Calculated properties

Within HSE06@PBE, PbP2O6 (space group P-31m, No. 162) (under 7.5 GPa) is found to have a calculated smallest direct gap of 5.285 eV. Ga4AlBAs6 (space group P3m1, No. 156) was studied in HSE06, where its calculated smallest direct gap equals 0.716 eV and its hole mass (harmonic mean over directions) equals 0.166 m_e. Within DD-r²SCANH, tetrafluorosilane (space group C2/c, No. 15) (+1% biaxial strain parallel to (001)) is found to have a calculated smallest direct gap of 15.51 eV. Within HSE06, SrGeCl6 (space group R-3m, No. 166) (remark: doubtful: it relaxed to a cell whose proportions differ from the given one's by over 8%) is found to have a calculated smallest direct gap of 3.523 eV, an elastic constant C11 of 2.96 GPa, an elastic constant C12 of 1.24 GPa, an elastic constant C13 of 4.74 GPa, an elastic constant C33 of 60.97 GPa and an elastic constant C44 of 3.21 GPa.